First-principles data

1. PbMgO$_{2}$ (#129), -1.6% uniaxial strain parallel to [001]: PBEsol average transverse strain 0.071 %
2. GaIn$_{4}$PAs$_{4}$ (#160), -1.2% uniaxial strain parallel to [0001]: PBEsol average transverse strain 0.291 %
3. BeMgO$_{2}$ (#156), +1.5% uniaxial strain parallel to [1$\bar{1}$00]: PBEsol average transverse strain -0.482 %
4. layered hexagonal AlN (P63/mmc), +1.2% uniaxial strain along [0001]: PBE average transverse strain -0.292 %